Simulation summary

Formula	Symmetry	System	Theory	Result	measured
TaOsB	Pmma	-	GGA-PBE	calculated density 16.99 g/cm³; energy relative to competing phases 8 meV per atom; atomisation energy per atom 8.14 eV atom⁻¹; electronic density of states at the Fermi level N(E<sub>F</sub>) 0.43 per eV per atom	-
Rb<sub>2</sub>PdSe<sub>3</sub>S<sub>3</sub>	Pm	-	r2SCAN+rVV10	calculated density 4.13 g/cm³; energy relative to competing phases 40 meV per atom; atomisation energy per atom 3.23 eV atom⁻¹	-
valentinite (antimony trioxide)	-	-	r2SCAN+rVV10	calculated density 5.94 g/cm³; energy relative to competing phases -35 meV per atom; atomisation energy per atom 4.28 eV atom⁻¹	density 5.67 g/cm³ (orthorhombic (valentinite), 298 K); Sb2O3 (phase not stated): cohesive energy 4.14 eV per atom (heats of formation)
Tl2AgCoF6	Fm-3m	-	r2SCAN+rVV10	calculated density 7.73 g/cm³; energy relative to competing phases -23 meV per atom; atomisation energy per atom 3.78 eV atom⁻¹	-
KSc<sub>2</sub>InS<sub>4</sub>	R-3m	-	r2SCAN+rVV10	calculated density 3.43 g/cm³; atomisation energy per atom 4.81 eV atom⁻¹	-
MgRu<sub>4</sub>Sn<sub>3</sub>	Im-3m	-	r²SCAN	calculated density 10.24 g/cm³; energy relative to competing phases -17 meV per atom; atomisation energy per atom 4.75 eV atom⁻¹; electronic density of states at the Fermi level N(E<sub>F</sub>) 0.32 per eV per atom	-
CuMn2O4	I41/amd	-	r2SCAN+U	calculated density 5.34 g/cm³; electronic density of states at the Fermi level N(E<sub>F</sub>) 0.31 per eV per atom	CuMn2O4 (Fd-3m): density 5.01 g/cm³
Ba<sub>2</sub>OClF	Cmme	-	r2SCAN+rVV10	calculated density 4.67 g/cm³; energy relative to competing phases 46 meV per atom; atomisation energy per atom 5.21 eV atom⁻¹	-
BiInS<sub>3</sub>	Pnma	-	r2SCAN+rVV10	calculated density 5.84 g/cm³; energy relative to competing phases -8 meV per atom; atomisation energy per atom 3.51 eV atom⁻¹	-
2H-WSe2	P63/mmc	-	r2SCAN+D4	calculated density 9.09 g/cm³; energy relative to competing phases -617 meV per atom	density 9.2 g/cm³ (hexagonal, 298 K)
BaSrIr4Ge4	P4/mmm	no spin	r²SCAN	calculated density 10.58 g/cm³; atomisation energy per atom 5.49 eV atom⁻¹; electronic density of states at the Fermi level N(E<sub>F</sub>) 0.23 per eV per atom	-
HfCrGe	P4/nmm	NSP calculation	r²SCAN	calculated density 10.66 g/cm³; atomisation energy per atom 4.93 eV atom⁻¹; electronic density of states at the Fermi level N(E<sub>F</sub>) 0.71 per eV per atom	-
Mg<sub>2</sub>NiMnO<sub>4</sub>	Cc	-	r2SCAN+U	calculated density 4.86 g/cm³; energy relative to competing phases 20 meV per atom	-
Cs2PbO2F2	I4/mmm	-	r2SCAN+rVV10	calculated density 6.51 g/cm³; energy relative to competing phases 62 meV per atom; atomisation energy per atom 3.78 eV atom⁻¹; electronic density of states at the Fermi level N(E<sub>F</sub>) 0.16 per eV per atom	-
NbRe<sub>6</sub>B<sub>3</sub>	P6<sub>3</sub>mc	-	r²SCAN	calculated density 16.90 g/cm³; energy relative to competing phases 42 meV per atom; atomisation energy per atom 7.33 eV atom⁻¹; electronic density of states at the Fermi level N(E<sub>F</sub>) 0.50 per eV per atom	-
LiCu<sub>2</sub>P	Cmcm	-	r²SCAN	calculated density 4.97 g/cm³; energy relative to competing phases 21 meV per atom; atomisation energy per atom 3.54 eV atom⁻¹; electronic density of states at the Fermi level N(E<sub>F</sub>) 0.28 per eV per atom	-